{"formula": "IrAl3", "sg": "P6_3/mmc, hexagonal", "xc": "r2SCAN", "highest phonon energy [meV]": 57}